Relaxed structures from a DFT study of interstitial O near the interface of orthorhombic Hf0.5Zr0.5O2(100) on amorphous Al2O3

They can include metastable forms and reference structures, such as a clean host or a free molecule. Learned potentials proposed many of the starting structures, and made any amorphous part.

A periodic cell (Al54Hf25O182Zr25), relaxed in r2SCAN:
286
Lattice="11.3069 0 0 0.0483 11.343 0 0 0 24.4208" pbc="T T T"
O 7.117 3.956 0.007
O 6.201 1.592 0.072
O 3.619 8.182 0.106
O 7.499 8.712 0.12
O 4.494 10.77 0.088
O 1.398 3.406 0.167
O 4.695 4.48 0.209
O 8.622 6.124 0.162
O 10.078 10.084 0.377
O 9.008 2.178 0.51
O 11.132 6.457 0.513
O 1.825 10.985 0.512
Zr 6.434 11.092 0.928
Zr 4.143 6.385 1.039
Zr 1.92 1.645 1.134
Zr 8.864 4.251 1.14
Zr 11.104 8.327 1.226
Hf 5.547 3.041 1.443
Hf 1.078 5.072 1.409
Hf 9.884 0.619 1.544
Hf 7.547 7.221 1.497
Hf 3.261 9.734 1.457
O 3.797 1.823 1.793
O 8.176 10.952 1.96
O 10.654 4.053 2.069
O 1.556 8.602 2.058
O 5.929 6.172 2.218
O 9.444 7.926 2.41
O 0.423 1.141 2.494
O 7.313 3.415 2.542
O 2.801 5.645 2.517
O 5.1 10.217 2.466
O 6.076 1.22 2.689
O 3.873 8.007 2.733
O 1.638 3.403 2.779
O 8.37 5.677 2.793
O 10.59 10.27 2.855
O 0.382 6.419 3.095
O 7.103 8.543 3.11
O 2.655 10.95 3.114
O 9.404 1.766 3.216
O 4.882 3.941 3.204
Zr 4.363 0.649 3.715
Zr 8.811 9.668 3.704
Zr 11.153 2.905 3.776
Zr 2.124 7.44 3.784
Zr 6.59 5.14 3.857
Hf 7.566 1.851 4.061
Hf 3.08 4.099 4.103
Hf 9.885 6.386 4.062
Hf 5.335 8.67 4.087
Hf 0.816 10.911 4.093
O 3.183 2.033 4.618
O 0.964 8.875 4.644
O 7.723 11.128 4.616
O 10.01 4.355 4.654
O 5.449 6.629 4.69
O 0.16 1.293 5.13
O 2.424 5.838 5.122
O 9.227 8.111 5.087
O 4.698 10.406 5.122
O 6.953 3.543 5.177
O 5.811 1.319 5.363
O 1.319 3.569 5.402
O 8.098 5.853 5.38
O 3.571 8.142 5.396
O 10.381 10.386 5.424
O 8.854 2.037 5.82
O 4.366 4.31 5.827
O 11.139 6.583 5.806
O 6.632 8.865 5.809
O 2.101 11.094 5.837
Zr 1.97 1.804 6.399
Zr 8.759 4.107 6.404
Zr 4.245 6.384 6.411
Zr 11.035 8.646 6.397
Zr 6.514 10.92 6.392
Hf 9.991 0.632 6.707
Hf 5.516 2.896 6.734
Hf 0.981 5.17 6.715
Hf 7.777 7.443 6.711
Hf 3.272 9.712 6.759
O 3.805 1.745 7.292
O 10.594 4.021 7.296
O 6.097 6.284 7.252
O 1.556 8.586 7.303
O 8.341 10.824 7.285
O 0.466 1.129 7.74
O 2.751 5.672 7.701
O 7.282 3.429 7.763
O 9.542 7.967 7.761
O 5.063 10.223 7.806
O 6.167 1.175 8.029
O 1.628 3.408 8.037
O 8.472 5.689 7.989
O 3.919 7.977 8.049
O 10.681 10.211 8.022
O 9.418 1.8 8.469
O 4.927 4.013 8.472
O 0.401 6.312 8.465
O 7.181 8.519 8.479
O 2.696 10.84 8.502
Zr 4.405 0.61 9.05
Zr 11.122 2.901 9.034
Zr 6.646 5.197 9.023
Zr 2.153 7.39 9.042
Zr 8.882 9.717 9.058
Hf 3.128 4.039 9.328
Hf 0.822 10.895 9.293
Hf 7.623 1.904 9.394
Hf 9.896 6.41 9.354
Hf 5.409 8.588 9.461
O 3.203 2.005 9.925
O 5.414 6.558 9.864
O 7.757 11.205 9.91
O 10.101 4.389 10.026
O 1.051 8.879 9.975
O 2.526 5.748 10.227
O 0.169 1.259 10.323
O 7.03 3.62 10.358
O 9.326 8.139 10.416
O 4.746 10.37 10.525
O 8.094 5.912 10.55
O 10.347 10.445 10.61
O 5.758 1.394 10.711
O 1.317 3.534 10.7
O 3.581 8.036 10.764
O 6.791 8.948 11.059
O 2.073 11.069 11.134
O 8.854 2 11.179
O 4.375 4.215 11.199
O 11.129 6.634 11.172
Zr 1.887 1.694 11.547
Zr 6.644 10.972 11.642
Zr 8.615 4.187 11.674
Zr 4.13 6.193 11.726
Zr 11.082 8.759 11.653
Hf 0.715 5.037 11.908
Hf 3.206 9.648 11.948
Hf 7.886 7.436 11.981
Hf 10.044 0.621 12.155
Hf 5.355 2.779 12.263
O 5.993 6.699 12.372
O 10.42 4.051 12.685
O 2.246 5.959 12.679
O 8.511 10.667 12.683
O 3.453 1.971 12.801
O 1.632 8.512 12.777
O 0.403 1.597 12.952
O 7.114 3.474 13.011
O 8.442 5.739 13.12
O 9.705 8.096 13.134
O 4.857 8.963 13.091
O 11.205 10.323 13.089
O 6.299 1.038 13.216
O 5.41 10.306 13.32
O 7.397 8.279 13.824
O 9.425 1.883 13.899
O 1.335 3.838 13.862
O 4.011 6.853 13.913
O 2.927 10.416 13.878
Al 10.959 2.909 13.969
Al 5.734 7.556 14.024
O 4.399 3.895 14.062
Al 8.688 9.508 14.083
Al 2.903 2.956 14.211
Al 2.11 6.981 14.156
Al 1.262 9.879 14.21
Al 7.902 2.632 14.348
O 0.278 6.309 14.497
Al 10.182 7.344 14.745
Al 6.386 0.295 14.838
Al 7.831 5.613 14.772
O 6.143 5.981 14.907
Al 4.442 5.365 15.061
Al 4.225 9.92 15.063
O 1.651 8.365 15.274
O 7.803 10.555 15.26
O 8.206 4.024 15.424
O 10.067 9.047 15.391
O 6.967 1.786 15.527
Al 0.902 4.869 15.466
O 2.581 5.619 15.457
O 5.331 8.513 15.514
O 2.325 2.149 15.571
O 10.823 3.728 15.627
O 0.813 10.951 15.636
O 8.966 6.573 15.767
O 5.052 11.324 15.839
Al 1.629 0.932 16.514
O 3.241 9.905 16.554
Al 11.017 9.97 16.589
Al 9.408 3.884 16.73
O 4.457 4.983 16.857
Al 6.145 8.138 17.039
Al 2.204 8.613 16.963
Al 8.205 10.295 16.961
Al 7.293 1.972 17.215
O 1.074 5.155 17.298
O 7.879 8.62 17.334
O 9.045 2.263 17.373
Al 2.87 5.596 17.425
O 9.807 10.873 17.445
O 6.67 6.464 17.496
Al 4.327 11.001 17.511
O 7.263 0.265 17.749
Al 8.567 6.857 17.682
O 2.77 0.641 17.85
O 0.425 1.364 17.761
O 3.055 7.33 17.751
O 0.711 9.153 17.804
O 6.407 3.216 17.925
Al 5.898 4.868 17.869
O 5.35 9.417 17.94
O 9.029 5.046 18.007
Al 10.076 1.127 18.308
O 10.315 7.153 18.292
Al 0.181 5.842 18.644
O 5.038 0.284 19.026
Al 1.617 1.089 19.169
O 3.094 5.319 19.267
Al 11.337 8.335 19.31
Al 6.877 0.097 19.459
O 1.203 6.999 19.508
Al 4.989 9.221 19.621
O 1.657 2.84 19.747
O 5.816 4.94 19.651
O 7.984 6.796 19.738
Al 3.049 7.216 19.721
O 10.198 2.131 19.818
O 3.203 9.2 19.816
O 8.806 0.193 19.949
O 10.837 4.753 19.86
O 4.974 7.479 19.86
Al 9.028 5.136 19.989
O 0.503 11.18 19.958
O 9.813 8.904 20.15
Al 3.04 3.874 20.23
O 4.429 2.817 20.305
O 8.091 3.705 20.315
Al 6.292 6.45 20.317
O 6.812 1.616 20.362
Al 0.083 3.212 20.445
Al 6.248 3.371 20.414
O 6.424 10.009 20.36
O 2.729 0.543 20.511
Al 4.407 1.072 20.452
Al 8.592 1.992 20.637
Al 2.045 10.234 20.738
Al 10.242 10.586 20.663
O 0.806 8.951 20.977
Al 8.893 7.694 21.153
O 9.288 5.993 21.605
O 3.031 7.169 21.798
O 2.509 4.293 21.927
O 4.989 0.298 21.965
O 0.216 2.752 22.145
O 6.394 6.261 22.062
O 7.738 8.71 22.052
Al 6.312 10.302 22.106
O 6.185 3.522 22.244
O 8.72 2.067 22.41
O 0.458 6.35 22.442
Al 0.27 8.108 22.411
O 2.779 10.095 22.41
O 10.277 10.587 22.413
O 5.285 8.898 22.547
Al 2.121 5.901 22.632
Al 3.582 8.547 22.794
Al 1.796 2.982 22.92
O 9.868 7.999 22.912
Al 3.633 0.133 23.113
Al 6.576 7.782 23.103
Al 7.235 2.499 23.335
Al 10.055 6.002 23.301
O 2.739 1.604 23.389
Al 10.176 2.466 23.43
Al 6.039 4.981 23.377
Al 8.844 9.588 23.407
O 7.433 10.884 23.372
O 10.039 4.226 23.779
O 0.818 8.943 23.827
Al 0.248 10.682 23.813
O 11.155 1.094 24.233
O 5.922 6.682 24.325
O 2.417 5.836 24.364

A periodic cell (Al54Hf25O182Zr25), relaxed in r2SCAN:
286
Lattice="11.3069 0 0 0.0483 11.343 0 0 0 24.4208" pbc="T T T"
O 7.108 3.969 0.048
O 6.2 1.596 0.085
O 3.612 8.185 0.105
O 7.499 8.713 0.117
O 4.487 10.771 0.09
O 1.382 3.413 0.167
O 4.687 4.487 0.215
O 8.616 6.128 0.154
O 10.074 10.085 0.374
O 8.969 2.181 0.482
O 11.126 6.456 0.512
O 1.819 10.993 0.502
Zr 6.425 11.099 0.939
Zr 4.141 6.394 1.047
Zr 1.915 1.654 1.135
Zr 8.864 4.264 1.146
Zr 11.099 8.328 1.224
Hf 5.544 3.049 1.448
Hf 1.076 5.077 1.413
Hf 9.873 0.626 1.536
Hf 7.543 7.224 1.495
Hf 3.254 9.738 1.456
O 3.792 1.832 1.787
O 8.173 10.956 1.952
O 10.654 4.047 2.06
O 1.551 8.606 2.056
O 5.928 6.174 2.22
O 9.443 7.928 2.407
O 0.414 1.146 2.484
O 2.8 5.649 2.523
O 5.095 10.219 2.457
O 7.313 3.421 2.553
O 6.072 1.225 2.685
O 3.87 8.008 2.721
O 1.635 3.408 2.777
O 8.37 5.683 2.788
O 10.581 10.278 2.842
O 0.38 6.418 3.09
O 7.101 8.553 3.091
O 2.646 10.962 3.097
O 9.398 1.776 3.2
O 4.88 3.945 3.208
Zr 4.355 0.661 3.708
Zr 8.808 9.673 3.696
Zr 11.15 2.908 3.773
Zr 2.122 7.444 3.781
Zr 6.591 5.145 3.86
Hf 7.562 1.865 4.057
Hf 3.077 4.104 4.105
Hf 9.887 6.387 4.061
Hf 5.335 8.676 4.073
Hf 0.808 10.918 4.08
O 3.175 2.042 4.605
O 10.006 4.357 4.644
O 0.96 8.881 4.634
O 7.725 11.141 4.594
O 5.45 6.636 4.687
O 0.151 1.298 5.118
O 2.42 5.846 5.128
O 9.228 8.114 5.078
O 4.694 10.411 5.088
O 6.948 3.552 5.179
O 5.806 1.33 5.347
O 1.317 3.575 5.403
O 8.102 5.854 5.374
O 3.564 8.148 5.37
O 10.379 10.39 5.411
O 8.852 2.046 5.809
O 4.36 4.321 5.827
O 11.139 6.583 5.801
O 6.643 8.873 5.775
O 2.095 11.107 5.81
Zr 1.963 1.81 6.397
Zr 8.763 4.111 6.403
Zr 4.243 6.394 6.403
Zr 11.025 8.65 6.386
Zr 6.526 10.93 6.365
Hf 9.992 0.639 6.699
Hf 5.509 2.905 6.726
Hf 0.986 5.174 6.72
Hf 7.781 7.449 6.695
Hf 3.264 9.725 6.719
O 6.096 6.296 7.248
O 3.799 1.758 7.262
O 10.601 4.022 7.284
O 1.55 8.591 7.288
O 8.349 10.83 7.261
O 0.463 1.137 7.728
O 2.756 5.683 7.719
O 9.543 7.968 7.75
O 5.052 10.235 7.719
O 7.276 3.444 7.752
O 6.174 1.183 7.999
O 8.467 5.701 7.99
O 3.921 7.985 7.999
O 10.678 10.216 8.012
O 1.631 3.421 8.055
O 7.187 8.554 8.424
O 9.421 1.812 8.451
O 4.92 4.012 8.484
O 0.396 6.311 8.457
O 2.679 10.85 8.467
Zr 4.41 0.614 9.014
Zr 11.121 2.905 9.036
Zr 6.647 5.202 9.02
Zr 2.143 7.41 9.01
Zr 8.879 9.717 9.046
Hf 0.826 10.871 9.283
Hf 7.625 1.925 9.368
Hf 3.123 4.05 9.363
Hf 9.901 6.401 9.356
Hf 5.41 8.629 9.373
O 5.412 6.58 9.849
O 3.209 2.007 9.926
O 7.763 11.226 9.858
O 10.054 4.375 9.983
O 0.989 8.857 9.951
O 0.185 1.243 10.304
O 7.056 3.636 10.339
O 2.469 5.767 10.258
O 4.783 10.371 10.32
O 9.335 8.131 10.403
O 8.084 5.925 10.568
O 10.319 10.464 10.615
O 5.773 1.415 10.67
O 1.32 3.536 10.731
O 3.55 8.087 10.652
O 6.849 8.953 10.996
O 8.857 1.998 11.171
O 4.382 4.26 11.237
O 11.146 6.623 11.189
O 2.071 10.989 11.158
Zr 1.881 1.643 11.516
Zr 4.154 6.318 11.646
Zr 11.038 8.778 11.645
Zr 6.673 10.98 11.584
Zr 8.639 4.183 11.677
Hf 0.842 5.099 11.935
Hf 7.879 7.447 11.981
Hf 3.18 9.553 12.027
Hf 10.038 0.636 12.18
Hf 5.34 2.744 12.23
O 5.948 6.847 12.392
O 10.487 4.123 12.648
O 5.027 10.175 12.583
O 8.49 10.665 12.707
O 3.43 1.953 12.771
O 2.421 5.956 12.764
O 1.492 8.512 12.814
O 0.407 1.653 12.945
O 7.087 3.452 12.976
O 8.377 5.722 13.12
O 9.673 8.094 13.126
O 11.164 10.368 13.11
O 6.232 0.989 13.184
O 3.891 7.785 13.437
O 9.419 1.967 13.881
O 1.389 3.882 13.913
O 7.401 8.208 13.903
O 5.518 9.949 13.898
Al 10.964 2.982 13.955
Al 5.66 7.692 14.044
O 2.91 10.351 13.953
Al 2.178 7.171 14.087
Al 8.665 9.497 14.114
Al 2.886 2.866 14.205
O 4.416 3.75 14.166
Al 1.207 9.904 14.245
Al 7.854 2.631 14.334
O 0.33 6.363 14.459
Al 10.17 7.32 14.725
Al 6.306 0.218 14.806
Al 7.718 5.656 14.754
O 5.958 5.993 14.816
Al 4.484 5.114 15.235
Al 4.154 9.89 15.209
O 1.632 8.407 15.329
O 7.78 10.528 15.293
O 8.098 4.05 15.414
Al 0.972 4.955 15.411
O 2.789 5.817 15.371
O 10.059 9.016 15.395
O 6.946 1.724 15.485
O 2.286 2.079 15.555
O 10.813 3.85 15.597
O 5.165 8.363 15.649
O 8.932 6.551 15.743
O 0.765 10.954 15.671
O 5.025 11.323 15.936
Al 1.619 0.9 16.555
Al 10.987 9.943 16.61
Al 9.367 3.915 16.672
O 3.18 9.947 16.685
O 4.437 4.841 16.984
Al 2.182 8.609 17.018
Al 8.166 10.269 16.99
Al 6.088 8.097 17.123
Al 7.297 1.935 17.165
O 1.174 5.227 17.228
O 9.052 2.264 17.298
O 7.839 8.582 17.352
Al 2.93 5.647 17.5
O 6.648 6.402 17.465
O 9.778 10.851 17.462
Al 4.315 11.045 17.583
Al 8.557 6.839 17.662
O 7.262 0.262 17.777
O 0.413 1.35 17.787
O 3.1 7.365 17.809
O 0.685 9.152 17.839
O 2.774 0.709 17.899
O 6.438 3.168 17.921
Al 5.938 4.806 17.931
O 8.994 5.037 17.989
O 5.357 9.438 17.988
Al 10.05 1.136 18.281
O 10.316 7.133 18.267
Al 0.211 5.845 18.597
O 5.039 0.307 19.079
Al 1.603 1.105 19.203
O 3.104 5.345 19.321
Al 11.323 8.32 19.324
Al 6.873 0.118 19.486
O 1.206 6.997 19.494
O 5.834 4.919 19.691
O 7.977 6.789 19.729
Al 5.001 9.23 19.666
O 10.189 2.143 19.794
O 1.659 2.862 19.755
O 10.847 4.754 19.799
Al 3.053 7.239 19.778
O 4.998 7.481 19.872
O 3.217 9.206 19.871
O 8.805 0.2 19.96
Al 9.035 5.136 19.964
O 0.506 11.183 19.994
O 9.805 8.899 20.146
O 8.101 3.71 20.327
Al 3.044 3.883 20.258
Al 6.301 6.441 20.342
O 6.817 1.622 20.407
O 4.434 2.832 20.355
Al 0.073 3.222 20.429
O 6.433 10.028 20.39
O 2.716 0.559 20.548
Al 4.392 1.088 20.494
Al 6.262 3.364 20.488
Al 8.598 1.995 20.642
Al 10.233 10.586 20.663
Al 2.031 10.243 20.759
O 0.805 8.935 20.977
Al 8.891 7.689 21.151
O 9.309 5.989 21.581
O 3.033 7.173 21.803
O 2.512 4.301 21.947
O 4.973 0.305 21.993
O 0.21 2.769 22.133
O 6.402 6.255 22.081
O 7.739 8.698 22.053
Al 6.298 10.325 22.129
O 6.219 3.517 22.293
O 8.738 2.065 22.407
O 0.461 6.35 22.442
Al 0.265 8.107 22.417
O 2.76 10.098 22.428
O 10.273 10.575 22.412
O 5.282 8.902 22.545
Al 2.122 5.906 22.646
Al 3.579 8.558 22.8
Al 1.785 2.991 22.922
O 9.865 7.989 22.913
Al 3.609 0.138 23.131
Al 6.575 7.787 23.108
Al 10.052 6.005 23.297
O 2.727 1.615 23.396
Al 7.29 2.494 23.395
Al 10.181 2.474 23.422
Al 6.043 4.981 23.402
Al 8.839 9.586 23.407
O 7.435 10.888 23.379
O 10.03 4.229 23.776
O 0.813 8.943 23.829
Al 0.242 10.684 23.813
O 11.141 1.101 24.228
O 5.917 6.693 24.334
O 2.412 5.845 24.374

A periodic cell (Al54Hf25O182Zr25), relaxed in r2SCAN:
286
Lattice="11.3069 0 0 0.0483 11.343 0 0 0 24.4208" pbc="T T T"
O 7.111 3.949 0.022
O 6.197 1.585 0.078
O 1.375 3.406 0.149
O 3.618 8.174 0.118
O 7.509 8.7 0.135
O 4.494 10.762 0.107
O 4.692 4.473 0.221
O 8.616 6.118 0.152
O 10.086 10.072 0.388
O 9.01 2.173 0.513
O 11.128 6.442 0.511
O 1.829 10.984 0.514
Zr 6.432 11.088 0.947
Zr 1.91 1.653 1.129
Zr 8.865 4.245 1.137
Zr 4.14 6.379 1.055
Zr 11.103 8.311 1.231
Hf 5.542 3.031 1.45
Hf 1.073 5.061 1.41
Hf 9.882 0.609 1.545
Hf 7.547 7.206 1.506
Hf 3.257 9.723 1.468
O 3.788 1.812 1.792
O 8.177 10.941 1.969
O 10.651 4.036 2.068
O 1.553 8.588 2.063
O 5.929 6.153 2.226
O 9.443 7.909 2.416
O 0.419 1.125 2.491
O 7.311 3.399 2.55
O 2.796 5.628 2.525
O 5.097 10.199 2.476
O 6.069 1.205 2.689
O 3.87 7.985 2.729
O 1.634 3.384 2.769
O 8.371 5.659 2.789
O 10.584 10.255 2.856
O 0.377 6.399 3.093
O 7.1 8.527 3.109
O 2.649 10.926 3.122
O 9.399 1.748 3.22
O 4.877 3.921 3.212
Zr 4.354 0.634 3.718
Zr 8.81 9.652 3.707
Zr 11.148 2.884 3.775
Zr 2.117 7.421 3.787
Zr 6.591 5.119 3.862
Hf 7.56 1.835 4.066
Hf 3.072 4.075 4.106
Hf 9.883 6.361 4.066
Hf 5.331 8.649 4.086
Hf 0.807 10.89 4.093
O 3.167 2.01 4.614
O 0.947 8.853 4.641
O 7.714 11.109 4.616
O 10.001 4.328 4.654
O 5.442 6.605 4.693
O 0.146 1.271 5.13
O 2.413 5.814 5.129
O 9.218 8.085 5.088
O 4.686 10.384 5.119
O 6.94 3.522 5.186
O 5.798 1.299 5.356
O 1.31 3.544 5.399
O 8.094 5.823 5.374
O 3.557 8.118 5.375
O 10.361 10.363 5.421
O 8.837 2.011 5.827
O 4.346 4.28 5.833
O 11.128 6.553 5.806
O 6.626 8.843 5.797
O 2.083 11.072 5.831
Zr 1.95 1.78 6.402
Zr 8.752 4.077 6.41
Zr 4.229 6.356 6.405
Zr 11.011 8.624 6.396
Zr 6.51 10.899 6.382
Hf 9.982 0.607 6.716
Hf 5.501 2.868 6.738
Hf 0.968 5.136 6.72
Hf 7.771 7.414 6.703
Hf 3.26 9.689 6.734
O 6.085 6.246 7.247
O 3.79 1.707 7.28
O 10.588 3.972 7.291
O 1.544 8.559 7.282
O 8.324 10.805 7.295
O 0.456 1.102 7.742
O 2.739 5.643 7.719
O 7.269 3.401 7.774
O 9.53 7.939 7.759
O 5.053 10.189 7.785
O 6.156 1.143 8.016
O 8.457 5.664 7.984
O 3.905 7.944 7.997
O 10.66 10.19 8.019
O 1.613 3.38 8.05
O 0.381 6.277 8.447
O 7.171 8.501 8.438
O 9.403 1.754 8.478
O 4.901 3.966 8.483
O 2.684 10.799 8.482
Zr 4.389 0.578 9.03
Zr 6.628 5.154 9.014
Zr 2.123 7.378 9.008
Zr 11.108 2.858 9.056
Zr 8.853 9.709 9.071
Hf 9.889 6.387 9.344
Hf 0.824 10.832 9.292
Hf 7.606 1.86 9.409
Hf 3.098 4.006 9.357
Hf 5.394 8.571 9.385
O 5.37 6.527 9.823
O 3.185 1.967 9.921
O 0.944 8.813 9.908
O 7.72 11.18 9.948
O 10.052 4.361 9.976
O 0.188 1.196 10.324
O 2.434 5.722 10.255
O 6.989 3.58 10.378
O 9.313 8.109 10.411
O 8.06 5.891 10.545
O 4.74 10.317 10.469
O 10.307 10.441 10.611
O 5.718 1.343 10.677
O 1.311 3.48 10.73
O 3.524 8.042 10.662
O 6.805 8.888 10.975
O 8.889 2.035 11.153
O 4.362 4.235 11.211
O 11.128 6.6 11.173
O 2.107 10.929 11.153
Zr 1.896 1.567 11.546
Zr 4.121 6.266 11.641
Zr 11.061 8.759 11.639
Zr 8.641 4.181 11.657
Zr 6.525 10.862 11.669
Hf 0.836 5.071 11.895
Hf 7.897 7.436 11.956
Hf 3.366 9.548 12.054
Hf 10.016 0.63 12.157
Hf 5.38 2.749 12.177
O 5.907 6.86 12.345
O 10.477 4.14 12.65
O 8.468 10.676 12.686
O 3.462 1.98 12.763
O 2.387 5.945 12.753
O 1.485 8.514 12.78
O 0.404 1.642 12.946
O 7.102 3.46 12.971
O 6.278 0.966 13.128
O 8.338 5.745 13.108
O 9.689 8.098 13.134
O 5.175 9.815 13.094
O 11.112 10.374 13.097
O 3.816 7.772 13.505
O 7.393 8.297 13.81
O 2.807 10.454 13.814
O 9.434 2.007 13.883
Al 10.984 2.994 13.944
O 1.393 3.875 13.918
Al 5.643 7.832 13.891
O 4.432 3.835 14.129
Al 2.112 7.185 14.061
Al 8.684 9.537 14.078
Al 2.932 2.898 14.206
Al 1.168 9.934 14.182
Al 7.94 2.785 14.347
O 0.326 6.389 14.479
Al 10.195 7.381 14.744
Al 6.438 0.397 14.793
Al 7.688 5.79 14.75
O 5.929 6.148 14.808
Al 4.155 9.912 14.874
O 4.687 0.283 15.1
Al 4.482 5.203 15.197
O 1.597 8.466 15.29
O 7.767 10.583 15.269
O 8.096 4.194 15.412
Al 0.977 4.968 15.408
O 2.764 5.845 15.367
O 10.057 9.09 15.394
O 7.039 1.863 15.47
O 5.354 8.665 15.469
O 2.371 2.15 15.606
O 10.805 3.886 15.586
O 0.79 11.005 15.641
O 8.921 6.655 15.739
O 5.318 0.328 16.452
Al 1.669 0.927 16.53
O 3.312 9.979 16.467
Al 11.026 9.996 16.597
Al 9.361 4.014 16.657
O 4.454 4.919 16.949
Al 2.242 8.695 16.938
Al 6.124 8.188 17.002
Al 8.204 10.348 16.977
Al 7.275 1.987 17.189
O 1.167 5.248 17.224
O 9.045 2.357 17.256
O 7.857 8.672 17.34
O 6.648 6.494 17.424
O 9.821 10.937 17.445
Al 2.924 5.693 17.464
O 0.467 1.435 17.749
Al 8.558 6.918 17.676
Al 4.267 10.926 17.677
O 7.346 0.325 17.844
O 3.096 7.418 17.762
O 0.747 9.211 17.814
O 2.728 0.565 17.924
O 6.435 3.239 17.928
Al 5.943 4.887 17.907
O 8.977 5.109 17.988
O 5.306 9.371 17.988
Al 10.104 1.257 18.159
O 10.336 7.187 18.245
Al 0.211 5.875 18.591
O 5.026 0.197 19.153
Al 1.601 1.099 19.214
O 3.102 5.367 19.29
Al 0.053 8.366 19.307
Al 6.903 0.095 19.539
O 1.215 7.019 19.484
O 1.645 2.863 19.743
O 5.847 4.97 19.67
O 7.974 6.832 19.723
Al 5.011 9.237 19.688
O 10.159 2.11 19.753
O 10.835 4.749 19.765
Al 3.055 7.261 19.764
O 3.214 9.239 19.84
O 4.968 7.493 19.921
Al 9.024 5.15 19.955
O 0.507 11.195 19.995
O 8.729 0.162 20.134
O 9.832 8.914 20.145
Al 3.03 3.898 20.229
O 4.424 2.842 20.302
O 8.106 3.708 20.313
O 6.777 1.645 20.384
Al 0.046 3.209 20.403
Al 6.252 3.392 20.435
Al 6.3 6.479 20.355
O 6.463 9.981 20.407
Al 4.413 1.097 20.515
O 2.722 0.585 20.571
Al 8.574 1.976 20.649
Al 10.229 10.605 20.684
Al 2.045 10.259 20.77
O 0.831 8.946 20.982
Al 8.908 7.707 21.149
O 9.312 5.998 21.565
O 3.025 7.18 21.811
O 2.502 4.295 21.929
O 5 0.303 22.012
O 0.189 2.751 22.109
O 6.422 6.26 22.087
O 7.757 8.697 22.077
Al 6.325 10.304 22.143
O 6.182 3.534 22.258
O 8.711 2.078 22.418
O 0.464 6.345 22.437
Al 0.283 8.107 22.415
O 2.785 10.096 22.432
O 10.304 10.562 22.432
Al 2.124 5.898 22.644
O 5.296 8.894 22.569
Al 3.59 8.55 22.814
Al 1.772 2.974 22.9
O 9.882 7.983 22.916
Al 3.628 0.135 23.143
Al 6.592 7.779 23.128
Al 7.229 2.498 23.345
Al 10.056 6.001 23.29
O 2.73 1.61 23.393
Al 10.17 2.462 23.429
Al 6.04 4.983 23.399
Al 8.857 9.578 23.422
O 7.449 10.877 23.402
O 10.032 4.223 23.769
O 0.829 8.929 23.839
Al 0.26 10.671 23.826
O 11.155 1.091 24.228
O 5.915 6.68 24.339
O 2.417 5.832 24.373
